diamond cubic Si (Fd3̄m, No. 227), defect pair of an interstitial Co atom and a substitutional B atom, charge 0, spin 1, about C3v symmetry, nucleus: Co with 1 B at 2.17 Å and 9 Si at 2.44 to 2.79 Å, part of the defect and with the most spin
functional: r2SCAN on HSE06 geometries
∫(ρ↑ − ρ↓) dV over the atom's Voronoi cell: 1.619 electrons